| formula | symmetry | case | method | remark | result |
|---|---|---|---|---|---|
| monoclinic HfO2 | P21/c | Os on Hf's site, net spin 0 μB at charge -2 and 1 μB at charge -3 | DD-r²SCAN | a lower electronic state was found; one charge is never the lowest (negative U); one vibration describes it poorly; the host also self-traps holes; such values missed their lab check | PL band width W(0 K) for hole capture by the -3 state 0.39 eV |
| β-silicon nitride | - | nitrogen–silicon divacancy (VN–VSi), on the N site with 3 Si neighbours at a mean 1.74 Å, net spin 1 μB at charge 0 and 0 μB at charge -1, in a metastable form at charge 0 | HISS | such values missed their lab check | FWHM at 0 K of the luminescence from electron capture by a centre of charge 0 0.71 eV |
| c-silicon | - | C–Cu complex (C_Si–Cuᵢ), net spin 0 μB at charge +1 and 1 μB at charge 0 | HSE06 | one charge is never the lowest (negative U); the pair isn't bound at some charges; such values missed their lab check | FWHM at 0 K of the luminescence from electron capture by a centre of charge +1 0.06 eV; PL band width W(0 K) for hole capture by the 0 state 0.07 eV |